Simulation summary

Ba3Bi4In2, (010) thin film, film thickness ~7 Å, plane indexed on the ordered lattice, Tl replacing the outermost In atoms / r2SCAN / average DOS within approximately ±0.2 eV of the Fermi level 0.408 states/eV per atom
CoGe2Nb(101) surface (P4/nmm, #129), d_slab = 13.5 Å / HSE03 / average DOS within approximately ±0.2 eV of the Fermi level 0.419 states/eV per atom
Ru3V, (111) thin film, around 9 Å in thickness / PBEsol / average DOS within approximately ±0.2 eV of the Fermi level 1.012 states/eV per atom
Co2PtTe6 (P-31m), (11-20) surface, 10.0 Å film / PBEsol / average DOS within approximately ±0.2 eV of the Fermi level 0.664 states/eV per atom
Al4CoGe2Y2, (001) thin film, ~10 Å thick, indexed on the ordered crystal's axes / AM05 (remark: doubtful) / average DOS within approximately ±0.2 eV of the Fermi level 0.612 states/eV per atom
Mo6Ta5Zr(001) surface (Immm, #71), d_slab = 20.4 Å / HSE03 / average DOS within approximately ±0.2 eV of the Fermi level 0.763 states/eV per atom
F4Nb (I4/mmm, #139), nanosheet, 3 ML / HSE06+D3(BJ) / average DOS within approximately ±0.2 eV of the Fermi level 0.265 states/eV per atom
InSn3Bi (P21/m) / HSE12s+SOC / average DOS within approximately ±0.2 eV of the Fermi level 0.466 states/eV per atom
Ag3Mg3Pd2 (P-62m, #189) / r2SCAN / average DOS within approximately ±0.2 eV of the Fermi level 0.327 states/eV per atom
BaGdO2 (R-3m, #166) / MS1 / average DOS within approximately ±0.2 eV of the Fermi level 0.300 states/eV per atom / mean Fermi speed 6.206 10⁵ m/s / spin polarization ratio near the Fermi energy -10.11 % / maximum local spin moment 6.837 μ_B
AgLa5Zn4(110) surface (P4/mmm, #123), d_slab = 10.5 Å / PBEsol (remark: doubtful: the cells may differ in a second way, such as a distortion that only some of them made, so their differences needn't come from the stated change) / average DOS within approximately ±0.2 eV of the Fermi level 0.947 states/eV per atom
Ta5Nb6Pd (Immm), (001) surface, 13.7 Å film / r2SCAN / average DOS within approximately ±0.2 eV of the Fermi level 1.030 states/eV per atom
Al4Ni3Ru2Ti, (110) thin film, thickness of about 8 Å, with substitution of the outermost Al by Si / HSE12s / average DOS within approximately ±0.2 eV of the Fermi level 0.414 states/eV per atom
Al4Cu3(11-20) surface (R3m, #160), d_slab = 5.5 Å / HSE06 (remark: doubtful: the cells may differ in a second way, such as a distortion that only some of them made, so their differences needn't come from the stated change) / average DOS within approximately ±0.2 eV of the Fermi level 0.340 states/eV per atom
FeCr2Se4 (C2/m) / OFR2 / average DOS within approximately ±0.2 eV of the Fermi level 0.411 states/eV per atom / spin polarization ratio near the Fermi energy 95.24 % / maximum local spin moment 2.989 μ_B; vs experiment: ordered moment = 3.4 μB (monoclinic, for Fe, neutron diffraction)
AgAl(001) surface (Pmmn, #59), d_slab = 4.7 Å / r2SCAN (remark: doubtful) / average DOS within approximately ±0.2 eV of the Fermi level 0.418 states/eV per atom
AgCu5(110) surface (Amm2, #38), d_slab = 4.4 Å / PBEsol / average DOS within approximately ±0.2 eV of the Fermi level 0.304 states/eV per atom
Ga4MgSr(11-20) surface (P-6m2, #187), d_slab = 6.6 Å / r2SCAN+D3(BJ) / average DOS within approximately ±0.2 eV of the Fermi level 0.472 states/eV per atom
AuSr2(001) surface (Pnnm, #58), d_slab = 11.2 Å / HSE06 / average DOS within approximately ±0.2 eV of the Fermi level 0.518 states/eV per atom
BaInMgSr(110) surface (F-43m, #216), d_slab = 5.8 Å / vdW-DF / average DOS within approximately ±0.2 eV of the Fermi level 0.877 states/eV per atom
AuCaZn3 (Cmcm, #63) / vdW-DF3-opt2 / average DOS within approximately ±0.2 eV of the Fermi level 0.433 states/eV per atom
LaRuIrB2 (I-4m2), (100) surface, 7.8 Å film / HSE06 / average DOS within approximately ±0.2 eV of the Fermi level 0.355 states/eV per atom
AlLaZn(110) surface (C2/m, #12), d_slab = 3.9 Å / r2SCAN / average DOS within approximately ±0.2 eV of the Fermi level 1.202 states/eV per atom
hcp Sn (P63/mmc) / LDA+SOC / average DOS within approximately ±0.2 eV of the Fermi level 0.520 states/eV per atom / mean Fermi speed 11.96 10⁵ m/s
Mg3Y3Pd2Au, (10-10) film, about 13 Å thick (on the ordered crystal's own axes), with Sc for the outermost Y / PBEsol / average DOS within approximately ±0.2 eV of the Fermi level 0.919 states/eV per atom
Ni2Si2Y3(010) surface (Immm, #71), d_slab = 4.1 Å / HSE06 / average DOS within approximately ±0.2 eV of the Fermi level 0.692 states/eV per atom
CoGeHf(001) surface (Pnma, #62), d_slab = 10.7 Å / vdW-DF-C09 / average DOS within approximately ±0.2 eV of the Fermi level 0.914 states/eV per atom
GeS2Sc3, (001) thin film, approximately 11 Å thick, {110} in cubic notation, with aluminum replacing the outermost scandium / HSE12s / average DOS within approximately ±0.2 eV of the Fermi level 0.338 states/eV per atom
Co5FeGa6(001) surface (Immm, #71), d_slab = 18.1 Å / PBEsol / average DOS within approximately ±0.2 eV of the Fermi level 0.638 states/eV per atom
AlIn2Te4 (I-42m, #121) / PBEsol / average DOS within approximately ±0.2 eV of the Fermi level 0.321 states/eV per atom / elastic constant C11 47.56 GPa / elastic constant C12 15.22 GPa / elastic constant C13 15.27 GPa / elastic constant C33 12.33 GPa / elastic constant C44 14.50 GPa
Fe5PdPt4(101) surface (P4/mmm, #123), d_slab = 10.6 Å / PBEsol / average DOS within approximately ±0.2 eV of the Fermi level 0.821 states/eV per atom / spin polarization ratio near the Fermi energy -43.74 % / maximum local spin moment 3.074 μ_B
Fe2Ir(001) surface (C2/m, #12), d_slab = 11.7 Å / r2SCAN / average DOS within approximately ±0.2 eV of the Fermi level 0.704 states/eV per atom / spin polarization ratio near the Fermi energy -35.18 % / maximum local spin moment 3.240 μ_B